First-principles data

Calculations on hexagonal Zr (0001) deposited on tetragonal RbN3 (112) with r2SCAN+rVV10 (remark: this method failed a lab check: work of separation) yield a work of separation of 1.85 J/m².